amorphous oxide of In and Zn in the atomic ratio 5:1, O atom (bonded to 3 In and 1 Zn; 3.41 Å from the defect) at interstitial H (charge -1; as a hydroxyl; nearest metals In at 2.6 Å, In at 2.6 Å, In at 2.7 Å, Zn at 2.9 Å and In at 2.9 Å) by HSE06 on r2SCAN geometries (remark: such values missed their lab check; a learned potential made the glass; it may ionize in a larger cell; metals trap two of the electrons, and in HSE06 such forms are almost never as stable as charge +1; includes a lasting rearrangement of the glass) => ¹⁷O quadrupolar coupling constant C_Q 3.13 MHz
amorphous In-Ga-Zn oxide (In:Ga:Zn = 2:3:1), O atom (bonded to 2 Ga and 1 Zn; 3.71 Å from the defect) at interstitial H (charge -1; as H on metal; nearest metals In at 1.7 Å, Zn at 2.7 Å, Zn at 2.9 Å, Ga at 3.3 Å and Ga at 3.8 Å) by HSE06 on r2SCAN geometries (remark: such values missed their lab check; a learned potential made the glass; usually not the lowest form at this charge; includes a lasting rearrangement of the glass; the sign means little, as η is near 1) => ¹⁷O quadrupolar coupling constant C_Q 5.57 MHz